Simulation summary

Experimentally, Si (diamond, Fd-3m) has a vacancy formation energy of 3.85 eV. A neutral vacancy in lonsdaleite Si (36-site supercell, all Δμ = 0 relative to the elemental phases) was studied in DFT (r2SCAN), where its formation energy equals 3.8 eV.

The neutral Li interstitial in ordered TaBr2.5Cl1.5 (Cm) (30-site supercell, all Δμ = 0 relative to the elemental phases) was studied in MACE-MPA-0+D3(BJ) (machine-learned potential), where its formation energy equals -2.0 eV.

A neutral Hg-on-Zn antisite (site 3 of 3) in MgHgZn3S5 (Cm) (30-atom cell, from the pure elements) was studied in DFT (PBEsol), where its formation energy equals 1.3 eV.

Within r2SCAN+D3(BJ), a neutral Te-on-Zn antisite (site 2 of 2) in MgZnTe2 (R3m) (32-atom cell, from the pure elements) (remark: doubtful: it includes the strain energy of another functional's geometry) is found to have a formation energy of 2.6 eV.